Calculated properties

1. Co2Ce2Si5Ge (#38): DFT (r2SCAN) volume 16.2 Å³/atom
2. Sn2STe3 (#164): rVV10 (remark: without LO-TO splitting) top optical phonon 238 cm-1
3. Rb2SnHg2Te4 (C2/m): MS0 calculated smallest direct gap 0.760 eV
4. Zn3Hg2MgS6 (#156), at 1 GPa: GW (G0W0@HSE06) calculated band gap 2.20 eV
5. ZrNbSn (I4/mmm): DFT (PBEsol) volume 20.6 Å³/atom
6. Sc2O2Se (#164), -3% strain along [0001], no Poisson relaxation: DFT (r2SCAN) mean distance to the nearest neighbour 2.228 Å, shortest distance from O to its first shell of neighbours 2.092 Å, longest distance from O to its first shell of neighbours 2.130 Å
7. ZrMg (#164): LAK volume 24.1 Å³/atom
8. Si3C (#44), biaxial ε∥ = -3%, (001) plane: hybrid DFT (HSE06) calculated band gap 0.00 eV
9. MoAl (Pmma): DFT (PBEsol) (remark: without LO-TO splitting) top optical phonon 364 cm-1
10. GaScZnSe3Te (#1): SevenNet-l3i5 (machine-learned potential) energy of formation -0.83 eV/atom
11. Ga2ZnPd2Sc (#164): DFT (PBEsol) (remark: without LO-TO splitting) top optical phonon 231 cm-1
12. Al6TiZr (#187): PET-OMat-S (machine-learned potential) (remark: without LO-TO splitting) top optical phonon 343 cm-1
13. MgLaAu2Zn2 (P-3m1): DFT (r2SCAN) volume 20.5 Å³/atom
14. TiNbSi4 (#12): HISS elastic Debye temperature 686.2 K
15. magnesium boron nitride (#194), uniaxial strain ∥ [1-100]: -1.5%: DFT (PBEsol) energy relative to the unstrained cell 0.884 meV/atom, uniaxial stress, positive in tension -1.477 GPa
16. LaScNi2Ga2 (C2/m): HSE12s volume 18.5 Å³/atom